Computed values

rhombohedral caesium cadmium fluoride (R-3m), barium-on-cesium substitution (Ba_{Cs}), under +3% of biaxial strain in the (111) plane (on the ordered crystal's own axes), 1 in 8; GGA-PBE; lattice constant a 6.640 Å; unit-cell edge length c 7.716 Å; average distance from the dopant site to its 12 nearest neighbors 3.024 Å; relative variation of the volume per atom 0.403 %
B1 yttrium(III) nitride, titanium-on-yttrium substitution (Ti_{Y}), 1 in 16; r²SCAN; lattice constant a 4.860 Å; average distance from the dopant site to its 6 nearest neighbors 2.308 Å; relative variation of the volume per atom -2.228 %
HfZrTi2Se8 (Pmm2), Nb substituting for Ti (site 1 of 2), 1 in 4; GGA-PBEsol; lattice constant a 3.611 Å; cell length b 5.245 Å; unit-cell edge length c 15.44 Å; average distance from the dopant site to its 6 nearest neighbors 2.605 Å; relative variation of the volume per atom -1.673 %
monoclinic MoTiZr2Si4 (Pm); GGA-PBE; lattice constant a 5.140 Å; cell length b 3.737 Å; unit-cell edge length c 6.732 Å; crystal density 5.632 g/cm3; mean nearest-neighbor separation 2.535 Å; Mo–neighbour distance averaged over the 7 closest atoms 2.688 Å
Co3NiSi8 (Pm-3m); GGA-PBE; lattice constant a 5.370 Å
trigonal GaIn3Se2S2 (P3m1), iodine-on-sulfur substitution (I_{S}) (site 1 of 2), 12.5% I; PBE+D3(BJ); lattice constant a 3.918 Å; unit-cell edge length c 16.48 Å; average distance from the dopant site to its 3 nearest neighbors 2.996 Å; relative variation of the volume per atom 2.751 %
Hf3ZrSe8 (P2/m), S substituting for Se (site 2 of 4), 1 in 16; r²SCAN+D3(BJ); lattice constant a 6.181 Å; cell length b 3.751 Å; unit-cell edge length c 12.97 Å; average distance from the dopant site to its 3 nearest neighbors 2.537 Å; relative variation of the volume per atom -0.632 %
rhombohedral Ru4Ge3Si (R3), iridium-on-ruthenium substitution (Ir_{Ru}) (next to 6 Ge, 6 Ru and 1 Si), 1 in 16; r²SCAN; lattice constant a 6.856 Å; unit-cell edge length c 8.293 Å; average distance from the dopant site to its 13 nearest neighbors 2.783 Å; relative variation of the volume per atom 0.385 %
trigonal AlSc2N3 (P-3m1), cadmium-on-aluminum substitution (Cd_{Al}), 1 in 4; GGA-PBEsol; lattice constant a 3.127 Å; unit-cell edge length c 7.531 Å; average distance from the dopant site to its 6 nearest neighbors 2.270 Å; relative variation of the volume per atom 3.845 %
WMoO6 (P4mm), Ta substituting for W, 1 in 4; r²SCAN; lattice constant a 5.322 Å; relative variation of the volume per atom 0.903 %
AlMoB MAB phase, tungsten-on-molybdenum substitution (W_{Mo}), 10% W; r²SCAN; lattice constant a 3.202 Å; cell length b 13.97 Å; unit-cell edge length c 3.098 Å; average distance from the dopant site to its 6 nearest neighbors 2.350 Å; relative variation of the volume per atom -0.033 %
trigonal Ga3InTe2Se2 (P3m1), phosphorus-on-tellurium substitution (P_{Te}) (next to 3 Ga), 1 in 8; PBE+D3(BJ); lattice constant a 3.951 Å; unit-cell edge length c 16.14 Å; average distance from the dopant site to its 3 nearest neighbors 2.341 Å; relative variation of the volume per atom -3.093 %